Formula	Symmetry	Theory	Imaginary part of the interband dielectric function at 3 eV	Imaginary part of the interband dielectric function at 5 eV
Bi5 Ca5 Zn2	C2/m	r2SCAN+rVV10	16	6.8